First-principles data

Crystal, Space group, Theory, Volume [Å³ per atom]
Li2Mn3I8 (lithium manganese iodide), "R-3m, No. 166", r2SCAN+U+rVV10, 33.7
CoRh2IrAl4 intermetallic, "R-3m, No. 166", r²SCAN, 12.9